Calculated properties

## Cu4S4Ti [I-42m], (001) facet, 5.2 Å thick layer
DFT-PBEsol results
conduction band minimum below the vacuum level: 4.28 eV

## MgZnO2 [P3m1], (11-20) surface, 8.2 Å film
DFT-PBEsol results
conduction band minimum below the vacuum level: 3.60 eV

## gallium selenide (GaSe), Se-site As in a sheet, 5.56% As doping
HSE06@PBE results
conduction band minimum below the vacuum level: 5.33 eV

## hexagonal indium nitride, (11-20) facet, 5.4 Å thick layer
DFT-PBEsol results
conduction band minimum below the vacuum level: 4.90 eV
experimental value: InN (P63mc): electron affinity 5.8 eV